Computed values

Within DFT-r2SCAN, S substituting for Si at the tetragonal WSi2(110)/Ta-terminated WC-type TaN(0001) coincidence interface (most stable site, one solute atom per 0.71 nm², matched at 4:9 surface cells, rotated by 0.2°, TaN strained by 3.1% and 2.3%) (remark: an idealized interface, with no sites tried inside the TaN) is found to have a shortest S-Ta distance from the solute of 2.45 Å, a shortest S-W distance from the solute of 2.46 Å, a shortest S-Si distance from the solute of 2.59 Å, a Bader charge of the S solute of -1.10 e and a Voronoi volume of the S solute of 13.7 Å³. S in place of Sc at the Al3Sc(111) / TaN(0001) (WC-type, Ta-terminated) coincidence interface (most stable site, one solute atom per 0.87 nm², matched at 1:4 surface cells, rotated by 0°, TaN strained by -1.6% and -1.6%) was studied in DFT-r2SCAN (remark: an idealized interface, with no sites tried inside the TaN), where its shortest S-Ta distance from the solute equals 2.44 Å, its shortest S-Al distance from the solute equals 2.95 Å, its shortest S-N distance from the solute equals 3.22 Å, its Bader charge of the S solute equals -1.31 e and its Voronoi volume of the S solute equals 16.7 Å³.